When VW₄N₅ in I4/m (at 3 GPa) is calculated with PBEsol, the D(E) averaged from about 0.2 eV below to about 0.2 eV above EF is 0.538 states/eV per atom, the spin polarization P close to the Fermi level is 54.34 % and the maximum local spin moment is 1.720 μB.
When W₃Ti in Ama2 is calculated with PBE+SOC, the D(E) averaged from about 0.2 eV below to about 0.2 eV above EF is 0.879 states/eV per atom.
We ran PBE on ScAgTe₂ in P4/mmm (at 1 GPa) and found that its D(E) averaged from about 0.2 eV below to about 0.2 eV above EF is 0.425 states/eV per atom and its average Fermi velocity is 4.823 10⁵ m/s.
When TiVC₂ in P4/mmm is calculated with PBE, the D(E) averaged from about 0.2 eV below to about 0.2 eV above EF is 0.435 states/eV per atom, the average Fermi velocity is 4.242 10⁵ m/s, the arithmetic mean of the Voigt and Reuss shear moduli is 200.7 GPa, the polycrystalline Young's modulus (Hill) is 484.9 GPa, the C11 is 534.0 GPa and the C12 is 169.5 GPa.
We ran PBE on hexagonal WC in P-6m2 (+3% biaxial strain in the (0001) plane) and found that its D(E) averaged from about 0.2 eV below to about 0.2 eV above EF is 0.171 states/eV per atom, its average Fermi velocity is 4.862 10⁵ m/s, its strain energy is 47.32 meV/atom and its average of the two in-plane principal stresses (tension taken as positive) is 22.61 GPa.
We ran PBEsol on CuAg₅Sb₂ in Pm and found that its D(E) averaged from about 0.2 eV below to about 0.2 eV above EF is 0.242 states/eV per atom.
When OsMoTa₂ in Fm3̄m (under biaxial strain of +3% in the (001) plane) is calculated with PBEsol, the D(E) averaged from about 0.2 eV below to about 0.2 eV above EF is 0.298 states/eV per atom, the average Fermi velocity is 4.746 10⁵ m/s, the strain energy is 49.19 meV/atom and the average of the two in-plane principal stresses (tension taken as positive) is 15.64 GPa.
When FeCo in Pm3̄m (uniaxial strain ε = +1% along [111]) is calculated with PBEsol, the D(E) averaged from about 0.2 eV below to about 0.2 eV above EF is 0.751 states/eV per atom, the spin polarization P close to the Fermi level is -64.11 %, the maximum local spin moment is 2.693 μB, the strain energy is 1.096 meV/atom and the uniaxial stress σ (positive in tension) is 3.358 GPa. In the lab, unstrained FeCo (Pm-3m) shows an ordered moment of 2.9 μB (for Fe).
When LiFe₃ in Pm3̄m is calculated with WC, the D(E) averaged from about 0.2 eV below to about 0.2 eV above EF is 0.719 states/eV per atom, the average Fermi velocity is 3.307 10⁵ m/s, the spin polarization P close to the Fermi level is 10.87 % and the maximum local spin moment is 1.923 μB.
We ran PBEsol on VHfSe₄ in Cmmm and found that its D(E) averaged from about 0.2 eV below to about 0.2 eV above EF is 0.652 states/eV per atom, its spin polarization P close to the Fermi level is 82.38 % and its maximum local spin moment is 1.290 μB.
We ran PBE on Hf₂Ti₃C₂N₃ in Imm2 (under biaxial strain of +1% in the (001) plane) and found that its D(E) averaged from about 0.2 eV below to about 0.2 eV above EF is 0.347 states/eV per atom, its strain energy is 3.505 meV/atom and its average of the two in-plane principal stresses (tension taken as positive) is 5.445 GPa.
When ordered Ba₀.₅Sr₀.₅WO₃ in Fm3̄m is calculated with r2SCAN+rVV10, the D(E) averaged from about 0.2 eV below to about 0.2 eV above EF is 0.311 states/eV per atom.
We ran rev-vdW-DF2 on Ge₂SbGaTe₅ in P3m1 (under biaxial strain of +1% in the (0001) plane) (remark: doubtful) and found that its D(E) averaged from about 0.2 eV below to about 0.2 eV above EF is 0.248 states/eV per atom.
We ran TPSS on In₂BAs₃ in P3m1 and found that its D(E) averaged from about 0.2 eV below to about 0.2 eV above EF is 0.067 states/eV per atom.
When CrFeCo2N4 in Cm (-1.5% biaxial strain in the (001) plane, other dimensions held) is calculated with r2SCAN, the D(E) averaged from about 0.2 eV below to about 0.2 eV above EF is 0.668 states/eV per atom, the strain energy is 8.359 meV/atom and the average of the two in-plane principal stresses (tension taken as positive) is -9.186 GPa.
We ran PBEsol on WP in I4₁md and found that its D(E) averaged from about 0.2 eV below to about 0.2 eV above EF is 0.527 states/eV per atom and its average Fermi velocity is 4.821 10⁵ m/s.